Simulation summary

| Compound | Symmetry | System | Method | Remark | Defect formation enthalpy ΔHf [eV] |
|---|---|---|---|---|---|
| NbTi3C2Si2 | Pmm2 | neutral antisite Si on the Nb sublattice (Si_Nb), 32-atom cell, chemical potentials of the pure elements | DFT-LDA | doubtful: it includes the strain energy of another functional's geometry | 0.22 |
| ordered Ge0.75Si0.25O2 | Immm | neutral antisite Si on the Ge sublattice (Si_Ge) (site 2 of 2), 36-atom cell, chemical potentials of the pure elements | MACE-MPA-0 (machine-learned potential) | - | -2.84 |
| In7Bi | P-6m2 | neutral In vacancy (site 3 of 3), 24-atom cell, In-rich | DFT (r2SCAN) | doubtful: it includes the strain energy of another functional's geometry | 0.27 |
| face-centered cubic Pd | - | neutral interstitial H atom (H_i), 27-atom cell, chemical potentials of the pure elements | DFT (PBE) | doubtful: it includes the strain energy of another functional's geometry | 0.04 |
| Mg4CdCuO6 | P2/m | neutral vacant O site (Va_O) (site 1 of 4), 24-atom cell, chemical potentials of the pure elements | DFT-LDA | - | 3.92 |
| NbWS2Se2 | P-6m2 | neutral W-on-Nb antisite, 24-atom cell, from the pure elements | PBE+D3(BJ) | - | 0.68 |
| W2MoS4Se2 | Cm | neutral vacant Se site (Va_Se) (next to 1 Mo and 2 W), 27-atom cell, chemical potentials of the pure elements | PBE+D3(BJ) | - | 2.83 |
| ordered Ge0.875Si0.125 | R3m | neutral vacant Si site (Va_Si), Si-rich limit, 32-atom supercell | DFT-LDA | doubtful: it includes the strain energy of another functional's geometry | 2.37 |
| MoP | P3m1 | neutral vacant Mo site (Va_Mo), P-rich limit, 36-atom supercell | SevenNet-l3i5 (machine-learned potential) | - | -0.33 |
| ThRhSi3 | I4mm | neutral vacant Si site (Va_Si) (5-fold site), 25-atom cell, chemical potentials of the pure elements | DFT (r2SCAN) | - | 1.67 |
| Mg2GeO4 | Imma | neutral Mg vacancy (site 1 of 3), 28-atom cell, from the pure elements | SevenNet-0 (machine-learned potential) | - | 8.50 |
| MoSeTe | P63mc | neutral vacant Te site (Va_Te), 24-atom cell, chemical potentials of the pure elements | PET-MAD-S 1.6 (machine-learned potential) | doubtful: it includes the strain energy of another functional's geometry | 2.20 |
| HfTiSi4 | F222 | neutral C interstitial, 36-atom cell, from the pure elements | DFT (PBE) | doubtful: it includes the strain energy of another functional's geometry | 2.08 |
| ScAl3C3 | P63/mmc | neutral vacant C site (Va_C) (3-fold site), 56-atom cell, chemical potentials of the pure elements | DFT (r2SCAN) | doubtful | 2.23 |
| YSc4N5 | Immm | neutral N vacancy (site 2 of 3), 30-atom cell, from the pure elements | PET-MAD-S 1.6+D3(BJ) (machine-learned potential) | - | 4.50 |
| rutile-type ZrO2 | P42/mnm | neutral O vacancy, 24-atom cell, O-rich | DFT (PBE) | - | 6.74 |
| zinc-blende Si0.5Ge0.5 | - | neutral vacant Si site (Va_Si), Ge-rich limit, 54-atom supercell | DFT (PBE) | doubtful | 2.10 |
| AgGaO2 | P3m1 | neutral antisite Ga on the Ag sublattice (Ga_Ag), 36-atom cell, chemical potentials of the pure elements | SevenNet-l3i5 (machine-learned potential) | - | -2.95 |
| ordered Ge0.5Sn0.5O2 | Cmmm | neutral vacant Ge site (Va_Ge), 24-atom cell, chemical potentials of the pure elements | AM05 | doubtful: it includes the strain energy of another functional's geometry | 11.65 |
| Hf2ZrS4Te2 | - | neutral vacant Hf site (Va_Hf) in a sheet, 36-atom cell, chemical potentials of the pure elements | SevenNet-0 (machine-learned potential) | - | 4.83 |
| ordered Sc0.8In0.2N | R-3m | neutral vacant N site (Va_N) (site 1 of 3), 30-atom cell, chemical potentials of the pure elements | rev-vdW-DF2 | doubtful: it includes the strain energy of another functional's geometry | 3.89 |
| ordered Ge0.75Si0.25 | P-1 | neutral native Si interstitial (Si_i), Ge-rich limit, 32-atom supercell | DFT (PBEsol) | doubtful: it includes the strain energy of another functional's geometry | 2.72 |
| LiMg2Pt | Fm-3m | neutral Pt vacancy, 32-atom cell, from the pure elements | DFT (r2SCAN) | - | 3.10 |
| Ti2Pt2GeSi | R3m | neutral vacant Si site (Va_Si), 24-atom cell, chemical potentials of the pure elements | PET-MAD-S 1.6+D3(BJ) (machine-learned potential) | - | 3.77 |